Calculated properties

MACE-MPA-0 (machine-learned potential) gives Fe$_3$PdTe$_8$ [C2/m, No. 12] a bulk modulus of 35 GPa.